According to r2SCAN, Sn₃CuLa (Cmmm) has a ⟨V_Bader⟩(La) of 24.7 Å3, a ⟨V_Bader⟩(Cu) of 16.5 Å3 and a ⟨V_Bader⟩(Sn) of 28.5 Å3.
According to r2SCAN+rVV10, CuCs₂Br₃ (C2/c) has an energy offset between the first and second valence bands of 0.00 eV.
At the r2SCAN level, CuNi₂Ge₄ (R3̄m) shows an imaginary dielectric function ε2 (interband only) at 3 eV of 16 and an imaginary dielectric function ε2 (interband only) at 5 eV of 9.2.
According to r2SCAN, GaAgSr₂F₈ (C2/m) has an electron effective mass along a of 0.55 m_0, an effective mass of electrons along the ab-plane normal of 0.75 m_0 and an effective electron mass in the b direction of 0.76 m_0.
At the r2SCAN level, GaZnPt₂Sr (I4̄m2) shows a Sr 4d PDOS at EF (states/eV/Sr atom) of 0.34, a Pt 5d PDOS at EF (states/eV/Pt atom) of 0.27, a Zn 3d PDOS at EF (states/eV/Zn atom) of 0.009, a Ga 4s PDOS at EF (states/eV/Ga atom) of 0.080 and a Ga 4p PDOS at EF (states/eV/Ga atom) of 0.54.
According to r2SCAN, ZnMgLa (P6̄2m) has an incompressibility of 45 GPa.
According to r2SCAN, Pt₁₅CoMn₄ (P4/mmm) has a volume of 14.8 Å³ per atom.
According to r2SCAN, LaRh2Ga (R-3m) has a La 5d PDOS at EF (states/eV/La atom) of 0.44, a La 4f PDOS at EF (states/eV/La atom) of 0.039, a Rh 4d PDOS at EF (states/eV/Rh atom) of 0.34, a Ga 4s PDOS at EF (states/eV/Ga atom) of 0.038 and a Ga 4p PDOS at EF (states/eV/Ga atom) of 0.32.
According to r2SCAN, CoCaKH₆ (F4̄3m) has a n(K 3p) per atom summed over filled states of 6.0, a normalized first moment of the occupied K 3p projected density of states about the VBM of -12.10 eV, a n(Co 3d) per atom summed over filled states of 8.0, a normalized first moment of the occupied Co 3d projected density of states about the VBM of -0.60 eV, a n(H 1s) per atom summed over filled states of 1.4 and a normalized first moment of the occupied H 1s projected density of states about the VBM of -2.38 eV.
At the r2SCAN level, ZnPd₂Mg₂Sc (Pmc2₁) shows a ⟨V_Bader⟩(Sc) of 11.7 Å3, a ⟨V_Bader⟩(Mg) of 6.8 Å3, a ⟨V_Bader⟩(Pd) of 32.0 Å3 and a ⟨V_Bader⟩(Zn) of 17.5 Å3.
At the r2SCAN+rVV10 level, BaSn2Bi (Cmcm) shows a plasma energy ħω_p of 3.47 eV, a r.m.s. Fermi speed of 7.07 ×10⁵ m/s, a product of resistivity and mean free path of 30.5 ×10⁻¹⁶ Ω m², an ωp,min of 2.37 eV, an ωp,max of 4.66 eV and a resistivity × MFP along the best axis of 18.3 ×10⁻¹⁶ Ω m².
According to HSE06, NiAgK₂Br₆ (I4/m) has a max abs(m) in Ni atomic spheres of 1.56 μ_B and a max abs(m) in Ag atomic spheres of 0.24 μ_B.
According to r2SCAN, SnY₂F₈ (C2/m) has a formation energy relative to the convex hull of 60 meV atom⁻¹, a cohesive energy Ec of 5.54 eV/atom, a density of 5.20 g/cm^3 and a heat of formation with spin-orbit effects included of -3.855 eV/atom.
According to r2SCAN, CuSr₂Ge₃ (Fmmm) has a closest Cu–Ge contact distance of 2.37 Å and a closest Sr–Ge contact distance of 3.35 Å.
At the r2SCAN level, AlAg₁₂Mg₃ (P4/mmm) shows a R at λ = 450 nm of 55 %, a R at λ = 550 nm of 79 %, a R at λ = 633 nm of 94 % and a R at λ = 650 nm of 95 %.
At the r2SCAN+rVV10 level, SrGe₂F₆ (C2/m) shows a ⟨V_Bader⟩(Sr) of 16.9 Å3, a ⟨V_Bader⟩(Ge) of 19.1 Å3 and a ⟨V_Bader⟩(F) of 14.8 Å3.
At the r2SCAN+rVV10 level, IrPbCl₆ (P1̄) shows an electron effective mass me* (2° off the b-axis) of 6.3 m_0 and an electron mass 4° off the [101̄] direction of 29 m_0.
At the r2SCAN level, Ga₂PdLa₆ (P6̄2m) shows a Pd-site Vzz of 1.40 ×10²¹ V/m², an asymmetry parameter η of the Pd EFG tensor of 0.00, a Pd NQCC (absolute value) of 22.3 MHz, a highest-frequency Pd NQR line of 6.68 MHz, a Ga-site Vzz of -0.11 ×10²¹ V/m² and an asymmetry parameter η of the Ga EFG tensor of 0.00.
According to r2SCAN, Zn₃AmP₃ (Cmcm) has a calculated SOC-corrected band gap of 0.00 eV.
According to GW (G₀W₀@r2SCAN), Pb₂SeO₄F₂ (C2/c) has a calculated E_gap of 5.69 eV.
At the r2SCAN level, Pd₅TaAs (P4/mmm) shows a Ta 5d PDOS at EF (states/eV/Ta atom) of 1.37, a Pd 4d PDOS at EF (states/eV/Pd atom) of 0.28, an As 4s PDOS at EF (states/eV/As atom) of 0.096 and an As 4p PDOS at EF (states/eV/As atom) of 0.51.
According to r2SCAN, PdCa₂ (I4/mcm) has a volume of 27.4 Å³ per atom.
At the r2SCAN level, ReRaF₆ (R3̄m) shows a 300 K effective density of valence-band states NV of 3.4e+21 per cm³ and a VB1–VB2 splitting in the spin channel of the VBM of 0.00 eV.
According to r2SCAN, YCm₅N₆ (C2/m) has a size of the spin moment μS per curium atom with spin-orbit interaction included of 6.30 μ_B and a net spin moment with SOC of 34.07 μB per formula unit.
At the r2SCAN level, ordered In₀.₂₅Ga₀.₅Al₀.₂₅ (Pmmm) shows a n(In 5s) per atom summed over filled states of 1.1, an occupied In 5s band centre relative to EF of -5.06 eV, a n(In 5p) per atom summed over filled states of 1.8, an occupied In 5p band centre relative to EF of -3.58 eV, a n(Ga 4s) per atom summed over filled states of 1.2 and an occupied Ga 4s band centre relative to EF of -5.42 eV.
According to r2SCAN, MgSr₂N₂ (Ibam) has a Sr-site Vzz of -12.2 ×10²¹ V/m², an asymmetry parameter η of the Sr EFG tensor of 0.38, a Sr NQCC (absolute value) of 89.6 MHz, a highest-frequency Sr NQR line of 14.8 MHz, a Mg-site Vzz of 1.21 ×10²¹ V/m² and an asymmetry parameter η of the Mg EFG tensor of 0.77.
At the r2SCAN level, Sc8RhIn3 (P63mc) shows a Sc 3d PDOS at EF (states/eV/Sc atom) of 0.28, a Rh 4d PDOS at EF (states/eV/Rh atom) of 0.049, an In 5s PDOS at EF (states/eV/In atom) of 0.006 and an In 5p PDOS at EF (states/eV/In atom) of 0.075.
According to r2SCAN, InHf₂P (R3̄m) has a Hf 5d PDOS at EF (states/eV/Hf atom) of 0.49, an In 5s PDOS at EF (states/eV/In atom) of 0.007, an In 5p PDOS at EF (states/eV/In atom) of 0.15 and a P 3p PDOS at EF (states/eV/P atom) of 0.037.
At the r2SCAN shifted to the HSE06 gap level, Ru₄Sr₅O₁₅ (P3̄c1) shows a calculated offset of the absorption onset above the band gap of 0.12 eV, a lowest photon energy with direct absorption coefficient α_dir ≥ 10 μm⁻¹ of 2.07 eV, a linear absorption coefficient (direct transitions, 589 nm) of 17 per μm and an ideal PCE at 0.5 μm absorber thickness (direct transitions only) of 24.3 %.
According to r2SCAN+rVV10, SnSbAs (P3m1) has a density of states at the Fermi level of 0.53 per eV per atom.
At the r2SCAN level, NiScP (Pnma) shows an imaginary dielectric function ε2 (interband only) at 3 eV of 14 and an imaginary dielectric function ε2 (interband only) at 5 eV of 9.0.
According to r2SCAN+rVV10, C22H16N6O10Zn (P-1) has a DOS effective mass md* of the conduction band of 6.0 m_0, a conduction-band effective DOS at 300 K of 3.7e+20 per cm³, a splitting between the lowest and second-lowest conduction bands of 0.04 eV, a density-of-states mass md* for holes of 18 m_0, a 300 K effective density of valence-band states NV of 1.9e+21 per cm³ and an energy offset between the first and second valence bands of 0.00 eV.